{"compound": "Sn3GeO8", "space_group": "C2/m", "system": "(001) in-plane biaxial strain of +1.5%", "method": "HSE06@PBE", "theoretical minimum direct band gap [eV]": 2.504}
{"compound": "HfWC2", "space_group": "Fd-3m", "method": "PW91", "theoretical band gap E_g [eV]": 0.00}